[LDA (VWN)] PdNi7 (space group R-3m), Cu replacing Ni (Cu_Ni) (site 3 of 4), doped with 14.3% copper: N(E) within ~0.4 eV of EF = 1.463 states/eV per atom, spin polarization around the Fermi energy = -54.38 %, total spin magnetic moment of the cell = 3.701 μB, maximum local spin moment = 0.695 μB
[r2SCAN meta-GGA] HfVS2Se2 (space group Pm), sheet, 1 layer (remark: doubtful: it includes the strain energy of another functional's geometry): formation energy per atom = -1.25 eV/atom
[r2SCAN+D3(BJ)] HfTi2VSe8 (space group P2/m), free-standing 2D crystal, 1 layer thick: N(E) within ~0.2 eV of EF = 0.245 states/eV per atom, spin polarization around the Fermi energy = 66.89 %, maximum local spin moment = 1.386 μB
[r2SCAN meta-GGA] Sn4Ge5Si7 (space group Cm), neutral Ge-on-Si antisite (site 3 of 7), 32-atom cell: average nearest-neighbor outward relaxation at the defect site = 0.028 Å, maximum atomic displacement in the host lattice = 0.036 Å
[LDA+U] PuCl3 (space group P6_3/m), neutral vacant Pu site (Va_Pu), 24-atom supercell: total spin magnetic moment of the cell = 22.01 μB, maximum local spin moment = 4.507 μB
[r2SCAN meta-GGA] Rb2ReCl6 (space group Fm-3m), (111) surface, 5.7 Å film (remark: not the ground state): ionization potential (IP) = 5.84 eV
[WC] Zr4Pd3PtGe4 (space group Pm) (remark: doubtful: it includes the strain energy of another functional's geometry): alloy formation enthalpy from the Pnma parent compounds ZrPtGe and ZrPdGe = -3.095 meV per atom
[HSE06 hybrid DFT] CsAu2P (space group Cmcm): calculated bandgap = 1.67 eV